Simulation summary

Q: What does r2SCAN give for K2Ti7V2O19 [C2/m, No. 12]?
A: The net magnetic moment μ is 0.1 Bohr magnetons per atom.

Q: What does PBE give for Sr2RuO2S2 [I4/mmm]?
A: The net magnetic moment μ is 0.3 Bohr magnetons per atom.

Task: estimate the PBEsol result for CuNi [P-6m2, No. 187] (remark: doubtful).
Answer: net magnetic moment μ 0.1 Bohr magnetons per atom

Task: estimate the HSE06 result for a sheet of MnBi2Se4.
Answer: net magnetic moment μ 0.7 Bohr magnetons per atom